compound & space group & theory & remark & K$_0$ [GPa] \\
\hline
K$_2$CaMgAs$_2$ & P$\bar{4}$m2, No. 115 & DFT-HSE06 & - & 27 \\
BaWAs3 & C2/m & DFT-PBEsol & - & 44 \\
Pb$_3$HgTe$_4$ & P4/mmm, No. 123 & DFT-PBEsol & - & 46 \\
Sc$_3$As$_2$ & R$\bar{3}$m, No. 166 & DFT-HSE06 & - & 71 \\
Ba$_2$Zn & Amm2, No. 38 & PET-OMat-S (machine-learned potential) & doubtful: it relaxed to a cell whose proportions differ from the given one's by over 8% & 11 \\
MgHfFe$_4$ & F$\bar{4}$3m, No. 216 & PET-OMat-S (machine-learned potential) & - & 108 \\
In$_5$Al$_2$As$_7$ & R3m, No. 160 & PET-OMat-S (machine-learned potential) & - & 53 \\
ordered HgGe$_{0.5}$Si$_{0.5}$As$_2$ & I$\bar{4}$, No. 82 & DFT-PBEsol & - & 64 \\